At the r²SCAN+rVV10 level, an F atom (bonded to 3 Mg of the surface) of reacted WF6 (split into F5OW (with O from the slab, with no bond to the surface) and F (on Mg)) on OH-terminated MgO(111) with a bridging OH density of 13.1 nm⁻² (adsorbed at an areal density of 1.09/nm²) (remark: other products may be lower) shows a shortest bond length F-Mg (to the surface) of 1.96 Å, a longest bond length F-Mg (to the surface) of 1.99 Å and a height above the adsorbate-free surface's top heavy atom of -0.1 Å.